C6H18Cl4N2Pt (P21/c, monoclinic) was studied in r2SCAN+rVV10, where its bulk modulus equals 13 GPa.
Within r2SCAN+U, Ca2GaMoO6 (calcium gallium molybdenum oxide) (P21/c, monoclinic) is found to have an electron effective mass of 3.00 m_e.
intermetallic Ba2RhCuGa6 (R-3m, rhombohedral) was studied in DFT (r2SCAN), where its field gradient Vzz (Ba) equals -10.5 ×10²¹ V/m², its field gradient's asymmetry (Ba) equals 0.00, its quadrupole coupling size (Ba) equals 59.9 MHz, its highest NQR line (Ba) equals 30.0 MHz, its field gradient Vzz (Rh) equals 1.70 ×10²¹ V/m² and its field gradient's asymmetry (Rh) equals 0.01.
LaY2ScS6 (lanthanum yttrium scandium sulfide) (R3, rhombohedral) was studied in r2SCAN+rVV10, where its bulk over shear modulus equals 2.86, its longitudinal sound speed equals 5.37 km/s, its transverse sound speed equals 2.62 km/s, its mean sound speed equals 2.95 km/s, its Debye temperature equals 300 K and its minimum lattice thermal conductivity equals 0.69 W/(m K).
Tl5AgI6 (thallium silver iodide) (C2/m, monoclinic) was studied in r2SCAN+rVV10, where its formation energy equals -0.61 eV/atom.
intermetallic La2Ag3Au (Pmm2, orthorhombic) was studied in DFT (r2SCAN), where its electrons per atom (filled shells, Au 5d) equals 9.6 and its band centre from the Fermi level (filled shells, Au 5d) equals -4.75 eV.
Nb8O3(PO4)(P2O7)7 (P1, triclinic) was studied in DFT (r2SCAN), where its electrons per atom (filled shells, Nb 4d) equals 2.6, its band centre from the valence band top (filled shells, Nb 4d) equals -6.52 eV, its electrons per atom (filled shells, P 3p) equals 1.0, its band centre from the valence band top (filled shells, P 3p) equals -8.34 eV, its electrons per atom (filled shells, O 2p) equals 4.8 and its band centre from the valence band top (filled shells, O 2p) equals -6.01 eV.
Sr4Al5Si6 (strontium aluminum silicide) (Cmc21, orthorhombic) was studied in DFT (r2SCAN), where its formation energy equals -0.32 eV/atom.